Simulation summary

Calculations on an In atom (bonded to 5 O; to 6 O without the defect; 3.48 Å from the defect) at interstitial H (charge -1; as H on metal; nearest metals In at 1.8 Å, Zn at 1.9 Å, In at 2.3 Å, Ga at 2.5 Å and Zn at 3.4 Å) in amorphous indium gallium zinc oxide with an atomic ratio of In:Ga:Zn = 5:1:3 with DFT (r2SCAN) (remark: such values missed their lab check, which had only other elements; a learned potential made the glass; usually not the lowest form at this charge) yield a ¹¹⁵In quadrupolar coupling constant C_Q of 160 MHz and a quadrupolar asymmetry parameter η_Q of 0.41.
Calculations on an In atom (bonded to 6 O at 2.12 to 2.24 Å) in amorphous InGaZnO4 (cooled at 3 K/ps) (defect-free, quenched sample 4) with r2SCAN with semicore states (remark: such values missed their lab check, which had only other elements; a learned potential made the glass) yield a ¹¹⁵In quadrupolar coupling constant C_Q of 107 MHz.